First-principles data

Within HSE06+D3(BJ), HfPt3Se5Te3 (P3m1, #156) is found to have a density of states within about 0.4 eV of the Fermi level of 0.208 states/eV per atom.

Within hybrid DFT (HSE06), InAl4N2P3 (R3m, #160) is found to have a calculated band gap of 0.59 eV.

Within DFT-PBEsol, Y substituting for Bi (site 1 of 2) in rhombohedral BaBiO3 (R-3) (1 in 6) is found to have a substitution energy of -6.22 eV.

Within r2SCAN+SOC, the (110) surface plane of Mg4ScRh5 (P4/mmm, #123) (4.4 Å thick) is found to have a calculated band gap of 0.00 eV.

The (100) surface plane of Sr2Ni3 (Immm, #71) (6.3 Å thick) was studied in BLYP, where its density of states within about 0.2 eV of the Fermi level equals 1.283 states/eV per atom.

Within optB86b-vdW, a Pt dopant on a Ru site (PtRu) in TaRuRhNi (Pmmm, #47) (1 in every 8 substituted) is found to have a density of states within about 0.4 eV of the Fermi level of 0.809 states/eV per atom.

Within hybrid DFT (HSE06), an I dopant on a Te site (ITe) (5-fold site) in Na2PtTe2 (Cmc21, #36) (1 in every 12 substituted) (remark: doubtful: it includes the strain energy of another functional's geometry) is found to have a substitution energy of 0.95 eV.

Within hybrid DFT (HSE06), the (010) surface of AgCuGeSe3 (Cc) (18.1 Å film) is found to have an ionization energy of 5.52 eV.